First-principles data

CoAgAl2 (space group P4/mmm) | DFT-PBE | net magnetization 0.1 μB per atom
MnFeCo3Pd3 (space group P4mm, no. 99), biaxially strained by +0.8% in the (001) plane | RPBE | net magnetization 1.6 μB per atom
Eu5Au2In4 (space group Pbam, no. 55) | PBE+U | net magnetization 3.3 μB per atom
GdPt4In (space group F-43m, no. 216), biaxially strained by +1.5% in the (001) plane | rSCAN | net magnetization 1.2 μB per atom